We ran B3LYP on β-pyrochlore O6Os2Rb and found that its m_spin(Os) is 0.89 μB.